When orthorhombic Ca2Rh2Zn (Immm) is calculated with r2SCAN, the Ca 3d PDOS at EF (states/eV/Ca atom) is 0.19, the Rh 4d PDOS at EF (states/eV/Rh atom) is 0.54 and the Zn 3d PDOS at EF (states/eV/Zn atom) is 0.019.